(101) surface of α-cristobalite SiO2 with 4.9 NH2 groups per nm², band of the rock of CH3 bonded to C (the 2nd highest in wavenumber of 4 such; 3 modes per cell) at the reacting site after the step N-H* + Hf(NEtMe)4 → N-Hf(NEtMe)3* + HNEtMe, supercell cross-section 1.6 nm²
functional: r²SCAN+rVV10
remark: one of several forms of this termination; the product may have lower forms
assigned motion's contribution to the vibrational band: 42 %